First-principles data

When a Cl atom (bonded to Si, and to Hf of the surface; accepting an H bond from O; one of 2 alike) of intact adsorbed SiCl4 on HfO₂(001) (monoclinic, hydroxylated, bridging OH at 7.6 nm⁻²) (coverage 0.95 per nm²) is calculated with PBEsol ΔSCF on r2SCAN+rVV10 geometries (remark: not checked against measurements), the Cl 2p3/2 core-electron binding energy shift (ΔCEBE) relative to Cl bound to Si in an isolated SiCl₄ molecule is -2.74 eV.
We ran r2SCAN ΔSCF on r2SCAN+rVV10 geometries on a Cl atom (bonded to Si, and to Zr of the surface; one of 2 alike) of intact adsorbed SiCl4 on bare monoclinic ZrO2(-111) (coverage 0.75 per nm²) (remark: not checked against measurements; at best metastable, as a reacted form is lower) and found that its Cl 2p3/2 core-electron binding energy shift (ΔCEBE) relative to Cl bound to Si in an isolated SiCl₄ molecule is -2.44 eV, its Cl 2p3/2 binding-energy shift excluding final-state relaxation, relative to Cl bound to Si in gaseous SiCl₄ is -0.81 eV and its final-state effect on the Cl 2p3/2 core-electron binding energy shift from Cl bonded to Si in gaseous SiCl₄ is -1.63 eV.
When a Cl atom (in ClOP; bonded to P) of the adsorbed product of the step O-H* + O-POCl2* → (O)2POCl* + HCl (earlier: POCl3 binds at O-H and loses Cl as HCl) on amorphous SiO2 with 4.1 OH per nm² (coverage 0.69 per nm²) is calculated with HSE06 ΔSCF on r2SCAN+rVV10 geometries (remark: not checked against measurements; one small patch, and a learned potential made the glass; the surface is metastable, as it has a lower form; the product may have lower forms), the Cl 2p3/2 core-electron binding energy shift (ΔCEBE) relative to Cl bound to P in an isolated POCl₃ molecule is -0.58 eV.
When a Cl atom (in Cl3Si; bonded to Si; one of 2 alike) of reacted SiCl4 (split into Cl3Si (on Ga and N) and Cl (on Ga)) on clean GaN(101̄0) (coverage 1.01 per nm²) is calculated with HSE06 ΔSCF on r2SCAN+rVV10 geometries (remark: not checked against measurements; other products may be lower), the Cl 2p3/2 core-electron binding energy shift (ΔCEBE) relative to Cl bound to Si in an isolated SiCl₄ molecule is -1.78 eV.
When a Cl atom (bonded to Hf; Cl-Hf 2.41 Å) of intact adsorbed HfCl4 on fluorinated wurtzite ZnO(101̄0) (F coverage 11.9 nm⁻²) (coverage 0.75 per nm²) is calculated with PBEsol ΔSCF on r2SCAN+rVV10 geometries (remark: not checked against measurements; the surface is metastable, as it has a lower form; at best metastable, as a reacted form is lower; a bond of the surface opens), the Cl 2p3/2 core-electron binding energy shift (ΔCEBE) relative to Cl bound to Hf in an isolated HfCl₄ molecule is -0.65 eV.
We ran PBEsol ΔSCF on r2SCAN+rVV10 geometries on a Cl atom (bonded to 4 Cu of the surface; one of 2 alike) of reacted Cl2 (split into 2 × Cl (on Cu)) on bare Cu(100) (coverage 0.99 per nm²) (remark: not checked against measurements; other products may be lower) and found that its Cl 2p3/2 XPS BE shift (ref. Cl bonded to Cl in Cl₂ gas, adsorbate-free surface WF added) is -4.47 eV.
We ran r2SCAN ΔSCF on r2SCAN+rVV10 geometries on a Cl atom (bonded to 3 Rh of the surface; one of 2 alike) of reacted WOCl4 (split into Cl2OW (on Rh) and 2 × Cl (on Rh)) on Rh(111) (clean surface) (coverage 1.01 per nm²) (remark: not checked against measurements; other products may be lower) and found that its Cl 2p3/2 binding energy shift relative to Cl bonded to W in gas-phase WOCl₄ (work function of the adsorbate-free surface added) is -2.31 eV, its Cl 2p3/2 BE shift, initial-state part (adsorbate-free surface WF added, reference: Cl bonded to W in gas-phase WOCl₄) is 0.56 eV and its Cl 2p3/2 BE shift due to final-state effects, referenced to Cl bound to W in WOCl₄ vapor (WF of the adsorbate-free surface added to the BE) is -2.87 eV.
We ran RPBE ΔSCF on r2SCAN+rVV10 geometries on a Cl atom (bonded to Ta of the surface; one of 2 alike) of reacted GeCl4 (split into Cl2Ge (on Ta) and 2 × Cl (on Ta)) on adsorbate-free cubic-phase TaN(100) with structural distortion (coverage 0.65 per nm²) (remark: not checked against measurements; the thin slab distorts; the surface is metastable, as it has a lower form; the slab is probably too thin, so it may be 0.4 eV off; other products may be lower) and found that its Cl 2p3/2 binding energy shift relative to Cl bonded to Ge in gas-phase GeCl₄ (work function of the adsorbate-free surface added) is -4.84 eV.
When a Cl atom (in BCl2; bonded to B) of reacted BCl3 (split into BCl2 (on Al and O) and Cl (on Al)) on clean amorphous Al₂O₃ (coverage 0.90 per nm²) is calculated with PBEsol ΔSCF on r2SCAN+rVV10 geometries (remark: not checked against measurements; one small patch, and a learned potential made the glass; other products may be lower), the Cl 2p3/2 core-electron binding energy shift (ΔCEBE) relative to Cl bound to B in an isolated BCl₃ molecule is -1.68 eV.
When a Cl atom (in AlCl2; bonded to Al) of reacted AlCl3 (split into AlCl2 (on Ga and O) and Cl (on Ga)) on bare β-Ga2O3(010) (coverage 0.73 per nm²) is calculated with HSE06 ΔSCF on r2SCAN+rVV10 geometries (remark: not checked against measurements; the surface is metastable, as it has a lower form; other products may be lower), the Cl 2p3/2 core-electron binding energy shift (ΔCEBE) relative to Cl bound to Al in an isolated AlCl₃ molecule is -1.45 eV.
We ran RPBE ΔSCF on r2SCAN+rVV10 geometries on a Cl atom (in Cl3W; bonded to W) of the adsorbed product of the step WCl4* → WCl3* + Cl* (earlier: WCl5 dissociates at its bond to Cl) on Ir(111) (clean surface) (coverage 0.98 per nm²) (remark: not checked against measurements; the product may have lower forms; a charge-transfer final state, so the main line may lie higher) and found that its Cl 2p3/2 binding energy shift relative to Cl bonded to H in gas-phase HCl (work function of the adsorbate-free surface added) is -4.21 eV.
When a Cl atom (bonded to Ga of the surface) of reacted SiHCl3 (split into Cl2HSi (on As) and Cl (on Ga)) on clean GaAs(110) (coverage 0.74 per nm²) is calculated with r2SCAN ΔSCF on r2SCAN+rVV10 geometries (remark: not checked against measurements; other products may be lower), the Cl 2p3/2 core-electron binding energy shift (ΔCEBE) relative to Cl bound to Si in an isolated SiHCl₃ molecule is -3.74 eV, the Cl 2p3/2 binding-energy shift excluding final-state relaxation, relative to Cl bound to Si in gaseous SiHCl₃ is -1.48 eV and the final-state effect on the Cl 2p3/2 core-electron binding energy shift from Cl bonded to Si in gaseous SiHCl₃ is -2.26 eV.